{"compound": "monoclinic PtPd₄Mo", "space_group": "P2/m, No. 10", "method": "r2SCAN meta-GGA", "V_zz(Pt) [×10²¹ V/m²]": 7.78, "η_Q(Pt)": 0.24}
{"compound": "hexagonal ZnCuIrMg₃Y₃", "space_group": "P6̄, No. 174", "method": "r2SCAN meta-GGA", "V_zz(Ir) [×10²¹ V/m²]": 27.9, "η_Q(Ir)": 0.00, "magnitude of the Ir quadrupole coupling constant [MHz]": 551, "Ir NQR frequency ν_NQR (highest line) [MHz]": 276}
{"compound": "orthorhombic PtPd₂Rh₂", "space_group": "Cmcm, No. 63", "method": "r2SCAN meta-GGA", "V_zz(Pt) [×10²¹ V/m²]": -1.21, "η_Q(Pt)": 0.09}
{"compound": "tetradymite-type Sb2Te2Se", "space_group": "R-3m", "method": "r2SCAN+rVV10", "V_zz(Sb) [×10²¹ V/m²]": -0.51, "η_Q(Sb)": 0.00, "magnitude of the Sb quadrupole coupling constant [MHz]": 6.72, "Sb NQR frequency ν_NQR (highest line) [MHz]": 2.02}
{"compound": "FeRhPt2", "space_group": "P4/mmm", "method": "r2SCAN meta-GGA", "V_zz(Rh) [×10²¹ V/m²]": -1.07, "V_zz(Pt) [×10²¹ V/m²]": -4.62, "η_Q(Pt)": 0.15}
{"compound": "BaAuIn2Si", "space_group": "I4mm", "method": "r2SCAN meta-GGA", "V_zz(Au) [×10²¹ V/m²]": -15.5, "η_Q(Au)": 0.00}
{"compound": "Ba5Pt", "space_group": "Pmma", "method": "r2SCAN meta-GGA", "V_zz(Pt) [×10²¹ V/m²]": 12.8, "η_Q(Pt)": 0.44}
{"compound": "monoclinic AuFeSr₂O₆", "space_group": "C2/m, No. 12", "method": "r2SCAN+U", "V_zz(Au) [×10²¹ V/m²]": -1.21, "η_Q(Au)": 0.51, "magnitude of the Au quadrupole coupling constant [MHz]": 16.0, "Au NQR frequency ν_NQR (highest line) [MHz]": 8.35}
{"compound": "tetragonal Ga₄PtRh₃Y₂", "space_group": "P4̄m2, No. 115", "method": "r2SCAN meta-GGA", "V_zz(Pt) [×10²¹ V/m²]": 17.8, "η_Q(Pt)": 0.00}
{"compound": "tetragonal ZnAuCaSi₂", "space_group": "I4̄m2, No. 119", "method": "r2SCAN meta-GGA", "V_zz(Au) [×10²¹ V/m²]": -12.5, "η_Q(Au)": 0.00}
{"compound": "hexagonal AuTmGe", "space_group": "P6₃mc, No. 186", "method": "r2SCAN meta-GGA", "V_zz(Au) [×10²¹ V/m²]": 12.1, "η_Q(Au)": 0.00, "magnitude of the Au quadrupole coupling constant [MHz]": 160, "Au NQR frequency ν_NQR (highest line) [MHz]": 79.8}
{"compound": "orthorhombic PtCoY₂Si₄", "space_group": "Amm2, No. 38", "method": "r2SCAN meta-GGA", "V_zz(Pt) [×10²¹ V/m²]": -4.58, "η_Q(Pt)": 0.91}
{"compound": "orthorhombic SnPt₂Sc", "space_group": "Cmcm, No. 63", "method": "r2SCAN meta-GGA", "V_zz(Pt) [×10²¹ V/m²]": 22.9, "η_Q(Pt)": 0.99}
{"compound": "tetragonal GaAu₄Mg₃", "space_group": "P4/mmm, No. 123", "method": "r2SCAN meta-GGA", "V_zz(Au) [×10²¹ V/m²]": -2.48, "η_Q(Au)": 0.67, "magnitude of the Au quadrupole coupling constant [MHz]": 32.8, "Au NQR frequency ν_NQR (highest line) [MHz]": 17.6}
{"compound": "tetragonal In₂AuPtLa", "space_group": "P4/nmm, No. 129", "method": "r2SCAN meta-GGA", "V_zz(Au) [×10²¹ V/m²]": -5.50, "η_Q(Au)": 0.00, "magnitude of the Au quadrupole coupling constant [MHz]": 72.8, "Au NQR frequency ν_NQR (highest line) [MHz]": 36.4}
{"compound": "Sr2PtZn3", "space_group": "Fmmm", "method": "r2SCAN meta-GGA", "V_zz(Pt) [×10²¹ V/m²]": 20.7, "η_Q(Pt)": 0.16}
{"compound": "rhombohedral Au₃Ba₈Si₄₃", "space_group": "R32, No. 155", "method": "r2SCAN meta-GGA", "V_zz(Au) [×10²¹ V/m²]": 2.29, "η_Q(Au)": 0.16, "magnitude of the Au quadrupole coupling constant [MHz]": 30.3, "Au NQR frequency ν_NQR (highest line) [MHz]": 15.2}
{"compound": "rhombohedral IrRbCl₆", "space_group": "R3̄m, No. 166", "method": "r2SCAN+rVV10", "V_zz(Ir) [×10²¹ V/m²]": -33.0, "η_Q(Ir)": 0.00}
{"compound": "orthorhombic AuSc₂Si", "space_group": "Amm2, No. 38", "method": "r2SCAN meta-GGA", "V_zz(Au) [×10²¹ V/m²]": 14.7, "η_Q(Au)": 0.64, "magnitude of the Au quadrupole coupling constant [MHz]": 194, "Au NQR frequency ν_NQR (highest line) [MHz]": 104}
{"compound": "tetragonal ZnAu₄Pd₄", "space_group": "I4/mmm, No. 139", "method": "r2SCAN meta-GGA", "V_zz(Au) [×10²¹ V/m²]": -7.49, "η_Q(Au)": 0.37}
{"compound": "orthorhombic CuIrLa₂Ge₄", "space_group": "Amm2, No. 38", "method": "r2SCAN meta-GGA", "V_zz(Ir) [×10²¹ V/m²]": 3.04, "η_Q(Ir)": 0.49, "magnitude of the Ir quadrupole coupling constant [MHz]": 59.9, "Ir NQR frequency ν_NQR (highest line) [MHz]": 31.1}
{"compound": "monoclinic Ir₂RhBa₈", "space_group": "C2/m, No. 12", "method": "r2SCAN+rVV10", "V_zz(Ir) [×10²¹ V/m²]": 8.13, "η_Q(Ir)": 0.84, "magnitude of the Ir quadrupole coupling constant [MHz]": 160, "Ir NQR frequency ν_NQR (highest line) [MHz]": 89.1}
{"compound": "orthorhombic ZnPt₂Pd₃", "space_group": "Cmmm, No. 65", "method": "r2SCAN meta-GGA", "V_zz(Pt) [×10²¹ V/m²]": 1.13, "η_Q(Pt)": 0.88}
{"compound": "tetragonal Pt₂IrCr", "space_group": "P4/mmm, No. 123", "method": "r2SCAN meta-GGA", "V_zz(Ir) [×10²¹ V/m²]": -3.59, "η_Q(Ir)": 0.00}